## otherwise clean GaAs(110), reaction CH3* + H* → CH4(g) (recombinative desorption) at two bonded surface atoms (Ga-CH3 and Sb-H), 1.35 nm² cell
r2SCAN+rVV10 results
C-H distance at the transition state (a bond that the reaction forms): 1.61 Å
Ga-C distance at the transition state (a bond that the reaction breaks): 2.13 Å
Sb-H distance at the transition state (a bond that the reaction breaks): 2.03 Å
lower bound on the transition state's imaginary frequency: 1075 cm-1

## otherwise clean GaAs(110), reaction CH3* + H* → CH4(g) (recombinative desorption) at two bonded surface atoms (Ga-CH3 and P-H), 1.35 nm² cell
r2SCAN+rVV10 results
C-H distance at the transition state (a bond that the reaction forms): 1.57 Å
Ga-C distance at the transition state (a bond that the reaction breaks): 2.13 Å
P-H distance at the transition state (a bond that the reaction breaks): 1.72 Å
lower bound on the transition state's imaginary frequency: 1179 cm-1